Q: What does r2SCAN give for Sr₂AuNi₂ [Immm, No. 71]?
A: The room-temperature resistivity is 22.6 μΩ cm.

Q: What does PBEsol give for Mo4SiCN2 [Pmm2]?
A: The room-temperature resistivity is 28.4 μΩ cm.

Q: What does r2SCAN give for Zr₂Cu₂Si₂AsP [P4mm, No. 99]?
A: The room-temperature resistivity is 17.0 μΩ cm.

Q: What does PBEsol give for hexagonal Sc3In [P63/mmc] (remark: doubtful)?
A: The room-temperature resistivity is 112.7 μΩ cm.

Q: What does PBEsol give for Zr2CTe [P63/mmc] (on the lattice of Zr2BTe)?
A: The room-temperature resistivity is 20.1 μΩ cm.

Q: What does r2SCAN give for Co₃NiSi₈ [Pm3̄m, No. 221] (biaxially strained by +4.5% in the (110) plane)?
A: The room-temperature resistivity is 14.7 μΩ cm.

Q: What does r2SCAN give for D022 TaPt₃?
A: The room-temperature resistivity is 12.3 μΩ cm.

Q: What does PBEsol give for MgYAl4 [P-3m1]?
A: The room-temperature resistivity is 25.1 μΩ cm.

Task: estimate the r2SCAN result for ScRuGa [Cmcm, No. 63] (remark: doubtful).
Answer: room-temperature resistivity 56.0 μΩ cm

Q: What does r2SCAN give for Hf₂CN [I4₁/amd, No. 141]?
A: The room-temperature resistivity is 11.8 μΩ cm.

Q: What does r2SCAN give for hexagonal Laves phase Be₂W?
A: The room-temperature resistivity is 34.7 μΩ cm.

Task: estimate the PBEsol result for Pt2CuAl [P4/mmm].
Answer: room-temperature resistivity 11.4 μΩ cm

Task: estimate the PBEsol result for Zr3InB [Pm-3m] (remark: doubtful: two programs disagree under PBEsol).
Answer: room-temperature resistivity 80.9 μΩ cm

Task: estimate the r2SCAN result for Ti₆GaN [R3̄, No. 148].
Answer: room-temperature resistivity 85.9 μΩ cm

Task: estimate the PBEsol result for InCuSn [F4̄3m, No. 216].
Answer: room-temperature resistivity 7.5 μΩ cm

Q: What does r2SCAN give for WAl [P4/nmm, No. 129]?
A: The room-temperature resistivity is 14.1 μΩ cm.

Q: What does PBEsol give for L12 VRh₃?
A: The room-temperature resistivity is 10.3 μΩ cm.

Task: estimate the r2SCAN result for body-centered cubic W (uniaxial strain ε = -0.5% along [111]).
Answer: room-temperature resistivity 5.0 μΩ cm
When unstrained W (body-centered cubic, Im-3m) is measured, the resistivity is 5.5 μΩ cm.

Task: estimate the r2SCAN result for HfIn [P2₁/m, No. 11] (constrained to the NbIn lattice).
Answer: room-temperature resistivity 45.2 μΩ cm

Q: What does PBEsol give for Ta₂NbWC₃ [R3m, No. 160]?
A: The room-temperature resistivity is 36.4 μΩ cm.

Task: estimate the PBEsol result for L12 NbIr₃.
Answer: room-temperature resistivity 7.7 μΩ cm

Task: estimate the r2SCAN result for LaAl₂B₂ [P3̄m1, No. 164].
Answer: room-temperature resistivity 20.3 μΩ cm

Task: estimate the PBEsol result for AuSb [P21/m].
Answer: room-temperature resistivity 13.4 μΩ cm

Q: What does r2SCAN give for W₂CoPt [Pmm2, No. 25]?
A: The room-temperature resistivity is 13.0 μΩ cm.